Simulation summary

1. bare Mo(110), C atom (bonded to 3 H and C) of intact adsorbed acetylacetone (enol), coverage 0.89 per nm²: r2SCAN+rVV10 shortest C–H bond length 1.09 angstrom, C-H bond length (max) 1.13 angstrom, internuclear distance of the carbon-carbon bond 1.50 angstrom, height above the topmost non-hydrogen atom of the adsorbate-free surface 2.7 angstrom